Simulation summary

compound; space group; theory; remark; mixing enthalpy with respect to Cmmm PbSn3Te4 and Cmmm PbSn3Se4 [meV/atom]
PbSn3Te3Se; Amm2, no. 38; Hartree-Fock; doubtful: it includes the strain energy of another functional's geometry; -29.45